{"formula": "triclinic ordered OsSbTe0.5S0.5", "sg": "P-1", "xc": "MS-PBEl", "remark": "doubtful: it includes the strain energy of another functional's geometry", "energy of mixing from OsSbTe and OsSbS in the P21/c structure [meV/atom]": 55.96}
{"formula": "triclinic ordered OsSbTe0.25S0.75", "sg": "P1", "xc": "HSE06", "energy of mixing from OsSbTe and OsSbS in the P21/c structure [meV/atom]": 52.31}